First-principles data

With DFT (r2SCAN), we obtain for orthorhombic In$_3$GaSbAs$_3$ in Amm2, #38 (+3.6% biaxial strain parallel to (100)) a longest distance from In to its first shell of neighbours of 2.876 Å and a strain normal to the (100) plane of -1.942 %.
With DFT (r2SCAN), we obtain for InAl3P3As in Pmm2 (+1.5% biaxial strain in the (001) plane) a longest distance from In to its first shell of neighbours of 2.543 Å and a strain normal to the (001) plane of -1.540 %.
With DFT (r2SCAN), we obtain for monoclinic InGa$_2$BSb$_3$P in Cm, #8 (+2% biaxial strain parallel to (010)) a longest distance from In to its first shell of neighbours of 2.774 Å and a strain normal to the (010) plane of -1.622 %.
With DFT (r2SCAN), we obtain for orthorhombic La$_3$In$_2$ in Immm, #71 (-3.6% biaxial strain parallel to (010)) a longest distance from In to its first shell of neighbours of 3.468 Å and a strain normal to the (010) plane of 2.747 %.
With DFT (r2SCAN), we obtain for BiInO3 in Pna21 (+2.4% biaxial strain in the (001) plane) (remark: doubtful: two programs disagree under PBEsol) a longest distance from In to its first shell of neighbours of 2.258 Å.
Calculations on triclinic CsYIn$_2$I$_4$Br$_2$ in P1, #1 (uniaxial strain ε = +1% along [001]) with DFT (PBEsol) yield a longest distance from In to its first shell of neighbours of 3.434 Å and a mean transverse strain of -0.309 %.
Calculations on AlInGa2As3Sb in Amm2 (+1.5% biaxial strain in the (001) plane) with DFT (r2SCAN) yield a longest distance from In to its first shell of neighbours of 2.715 Å and a strain normal to the (001) plane of -1.441 %.
Calculations on In4Sn in C2/m (+1.5% biaxial strain in the (001) plane) with DFT (r2SCAN) (remark: doubtful) yield a longest distance from In to its first shell of neighbours of 3.751 Å.